Calculated properties

Ca5Ag4Zn(101) slab (space group No. 123), 14.3-Å-thick slab / r²SCAN+rVV10 / surface energy 0.98 J m⁻²
Ca2PdCuAl4 (space group Amm2), neutral Al vacancy (12-fold site), 32-atom cell / r²SCAN / average outward relaxation of the first-neighbor shell around the defect 0.000 angstrom / largest displacement of a host atom 0.157 angstrom
Ru2CoNiGe4 (space group No. 8) / r²SCAN / near-Fermi-level density of states (DOS, window half-width ≈ 0.2 eV) 0.463 states/eV per atom
TaW4Mo4 (space group No. 139) / EAM (force field) / shear modulus (VRH average) 127.8 GPa / isotropic Young's modulus in the Voigt–Reuss–Hill (VRH) scheme 331.6 GPa / elastic tensor component C11 444.4 GPa / elastic tensor component C12 190.7 GPa / elastic tensor component C13 186.8 GPa / elastic tensor component C33 443.9 GPa
geikielite (magnesium metatitanate), Sr at the Mg position, 1 of 14 replaced / PBEsol0 / calculated largest Eg near the Fermi energy 6.062 eV / calculated energy separation between the highest filled and lowest empty states 6.062 eV; vs lab value: undoped MgTiO3 (geikielite, R-3): band gap = 3.7 eV
ordered Mg2.5Cd0.5Ga (space group No. 38) / DFT-LDA / calculated band-gap energy 0.00 eV
Cu2SiS3(100) slab (space group No. 44), 10.9-Å-thick slab / PET-OMat-S+D3(BJ) (machine-learned potential) / surface energy 0.54 J m⁻²
Ca2Au4SO7 (space group No. 1), two dopants in close proximity / HISS (remark: doubtful: it includes the strain energy of another functional's geometry) / pair interaction energy (negative = attractive) -0.510 eV
Nb2Co12P7 (space group No. 174), neutral P vacancy defect (next to 7 Co and 2 Nb), 42 atoms per supercell / GGA-PBEsol / near-Fermi-level density of states (DOS, window half-width ≈ 0.4 eV) 0.890 states/eV per atom / spin polarization near the Fermi level -14.24 % / cell spin magnetic moment 9.953 μ_B / maximum spin magnetic moment on a single atom 0.869 μ_B
Sc3Hf4Zr4(001) slab (space group No. 71), 17.4-Å-thick slab / HSE / work function Φ 3.36 eV
Bi3SbSe3Te3 (space group No. 8) / optPBE-vdW / calculated largest Eg near the Fermi energy 0.346 eV / calculated energy separation between the highest filled and lowest empty states 0.346 eV
SrPt2InSb (space group P21/m), (010) surface, 4.5 Å film / r²SCAN+SOC / near-Fermi-level density of states (DOS, window half-width ≈ 0.2 eV) 0.452 states/eV per atom
GeBi2Te4 (space group R-3m), Zr substituting for Bi, 1 in 8 / r²SCAN+rVV10 / energy of substitution -1.36 eV
Ag6InAu (space group No. 123) / SCAN+rVV10 (remark: doubtful: it includes the strain energy of another functional's geometry) / mixing enthalpy with respect to Pm-3m Ag3In and Pm-3m Ag3Au -1.891 meV atom⁻¹
AgCu2(110) slab (space group No. 139), 9.6-Å-thick slab / HSE / near-Fermi-level density of states (DOS, window half-width ≈ 0.2 eV) 0.190 states/eV per atom
GaSI (space group No. 31) / r²SCAN+D3(BJ) / a-axis lattice constant 3.819 angstrom / cell parameter along the b axis 8.994 angstrom / lattice parameter c 5.150 angstrom
TbB6 (terbium hexaboride) (space group No. 221) / HSE / calculated band-gap energy 0.00 eV
Sc2Zr3C4 (space group No. 12) / PET-OMat-S (machine-learned potential) / volume 14.6 A^3/atom
Al3InAsSb3 (space group No. 8) / r²SCAN / hole effective mass (harmonic mean over directions) 0.182 m₀ / shear modulus (VRH average) 31.97 GPa / isotropic Young's modulus in the Voigt–Reuss–Hill (VRH) scheme 80.74 GPa / mixing enthalpy with respect to I-42m In4AsSb3 and I-42m Al4AsSb3 2.826 meV atom⁻¹ / Poisson's ratio (Hill) 0.263 / Vickers hardness predicted by an empirical model 4.827 GPa
ZrBi (space group P213), (001) surface, 5.8 Å film / HSE (remark: doubtful) / work function Φ 4.42 eV
HfTaVSi6 (space group No. 3), Nb at the Ta position, 1 of 4 replaced / MS-B86bl (remark: doubtful: it includes the strain energy of another functional's geometry) / energy of substitution -0.24 eV
Co3N (tricobalt nitride) (space group No. 182) / HSE (remark: doubtful: the cell isn't fully relaxed) / near-Fermi-level density of states (DOS, window half-width ≈ 0.4 eV) 0.204 states/eV per atom / spin polarization near the Fermi level -69.06 % / maximum spin magnetic moment on a single atom 2.110 μ_B
Fe3Te8 (space group No. 148), vanadium at the Fe position, 1 of 9 replaced / r²SCAN / near-Fermi-level density of states (DOS, window half-width ≈ 0.4 eV) 0.466 states/eV per atom / spin polarization near the Fermi level -5.89 % / cell spin magnetic moment 13.16 μ_B / maximum spin magnetic moment on a single atom 2.322 μ_B
ordered Ba0.75Ca0.25, film with its surfaces parallel to the (110) planes, film thickness ~14 Å / vdW-DF3-opt1 / near-Fermi-level density of states (DOS, window half-width ≈ 0.2 eV) 1.546 states/eV per atom
Y2GaSi2(100) slab (space group No. 71), 6.0-Å-thick slab / GGA-PBEsol / work function Φ 3.54 eV
TiTa3RuCo7 (space group R3m), Cu substituting for Ru, 1 in 4 / r²SCAN (remark: doubtful) / energy of substitution 0.88 eV
ordered Ga0.5Al0.5As (space group No. 44) / GGA-PBEsol / near-Fermi-level density of states (DOS, window half-width ≈ 0.2 eV) 0.383 states/eV per atom
SrCa2Cu9(100) slab (space group No. 12), 12.6-Å-thick slab / r²SCAN+D3(BJ) / surface energy 1.29 J m⁻²
ZrIn6 (space group Fm-3m), neutral H interstitial, 28-atom cell / r²SCAN+rVV10 / near-Fermi-level density of states (DOS, window half-width ≈ 0.4 eV) 0.489 states/eV per atom
Ag2CuAl2 (space group No. 166), neutral antisite Al on the Ag sublattice, 35 atoms per supercell / r²SCAN / average outward relaxation of the first-neighbor shell around the defect -0.021 angstrom / largest displacement of a host atom 0.027 angstrom
HfRe2 (space group No. 194) / GGA-PBEsol / formation energy -0.37 eV per atom
Cd4ZnSe5 (space group R3m), (11-20) surface, 4.2 Å film / GGA-PBEsol / valence band maximum below the vacuum level 5.75 eV